Calculated properties

BeGaAlO$_4$ in Pnma, no. 62
functional: r2SCAN meta-GGA
shear modulus of elasticity: 139 GPa
modulus of elasticity in tension: 348 GPa

Ag$_4$PbHgZn$_4$(AsO$_4$)$_6$ in C2, no. 5, (100) surface plane
functional: r2SCAN meta-GGA
γ$_{surf}$: 0.84 J m⁻²

Hf6N in R-3, (11-23) surface
functional: r2SCAN meta-GGA
γ$_{surf}$: 2.16 J m⁻²

GdNi$_4$Al in Cmmm, no. 65
functional: r2SCAN meta-GGA
bulk modulus: 149 GPa

RuIr$_2$Zn$_9$ in P6$_3$/mmc, no. 194
functional: r2SCAN meta-GGA
mean atomic volume: 13.6 Å³/atom

AgIn3Sb2Te2 in P-4m2
functional: HSE06+D3
mean atomic volume: 32.9 Å³/atom

KBa$_3$MgTa$_3$N$_8$ in P2$_1$/c, no. 14
functional: r2SCAN meta-GGA
formation energy with respect to competing phases: 26 meV per atom

MgHf12InGe4C6 in P-6
functional: r2SCAN meta-GGA
magnetic moment per atom: 0.00 μ_B/atom